orthorhombic CaPbGeO4 in Fdd2, No. 43 by PBEsol (remark: doubtful: the cell and its end members may not have kept one structure) => ΔH_mix relative to Ca2GeO4 (Fddd) and Pb2GeO4 (Fddd) -3.226 meV atom⁻¹